Calculated properties

- Ge₇Si₅ (Cm): rev-vdW-DF2 (remark: doubtful) electron effective mass 0.27 mₑ
- CsAuCuCl3 (Ama2): GGA-PBE electron effective mass 1.12 mₑ
- Na₂BiSbO₆ (R3): GGA-PBE electron effective mass 0.42 mₑ
- SnSi2O6 (C2), -2.4% biaxial strain in the (001) plane: GGA-PBEsol electron effective mass 0.54 mₑ
- Mg₂Cd₂CaZnSe₆ (Cm): DFT-LDA electron effective mass 0.14 mₑ
- BaAl₂SnO₆ (Imm2): GGA-PBE electron effective mass 0.26 mₑ
- HfZr₂SiO₈ (I4̄): WC (remark: doubtful) electron effective mass 2.60 mₑ
- InGaSSe (P3m1), +1.5% isotropic strain within the (0001) plane: PBE+D3(BJ) electron effective mass 0.10 mₑ
- CaSrO₄ (C2/m): PBEsol+D3 (remark: doubtful) electron effective mass 1.36 mₑ
- Sc₂O₃ (Ia3̄), at the lattice parameters of In₂O₃: r²SCAN electron effective mass 1.37 mₑ
- MgCdZn₃Te₅ (R3m): RPBE electron effective mass 0.12 mₑ
- Al₄PAs₃ (Cm), at the lattice parameters of Ga₄PAs₃: GGA-PBE (remark: doubtful) electron effective mass 0.33 mₑ
- HfGeO₄ (Cmmm): r2SCAN+D3(BJ) electron effective mass 0.37 mₑ
- In₃GaSe₃S, isolated sheet: r²SCAN electron effective mass 0.21 mₑ
- ThTi₂O₆ (C2/c), [010] axis strained uniaxially by +0.5%: GGA-PBEsol electron effective mass 2.80 mₑ
- Ba4GaTaO8 (C2/m): r²SCAN (remark: doubtful) electron effective mass 1.42 mₑ
- SnGe₅N₈ (F4̄3m): GGA-PBE electron effective mass 0.15 mₑ
- Bi₂BrICl₄, isolated sheet, both in-plane lattice constants changed by +0.5%: RPBE electron effective mass 0.75 mₑ
- GeSi₂N₄ (Pm), -3.6% biaxial strain in (100), no Poisson relaxation: DFT-LDA (remark: doubtful) electron effective mass 0.45 mₑ
- Ba₃Ti₂SnO₉ (P4/mmm): GGA-PBEsol electron effective mass 0.62 mₑ
- B₅N₂P₃ (Imm2): GFN1-xTB (tight binding) electron effective mass 0.72 mₑ
- K₅NaSe₃ (P6̄2m): PBE+D3 electron effective mass 0.25 mₑ
- GaAlPSb (P3m1): GGA-PBE (remark: doubtful: the gap is so narrow that the bands may be inverted) electron effective mass 0.18 mₑ
- CuGaPCl (I2₁2₁2₁), -1.5% biaxial strain in (001), no Poisson relaxation: GLLB-SC (remark: doubtful) electron effective mass 0.45 mₑ